Formula & Symmetry & Method & Remark & Energy relative to the fluorite phase [meV per atom] \\
\hline
orthorhombic-II ZrO$_{2}$ & - & GGA-PBE & - & 40.62 \\
anatase HfO$_{2}$ & No. 141 & r2SCAN meta-GGA & doubtful: it includes the strain energy of another functional's geometry & -67.09 \\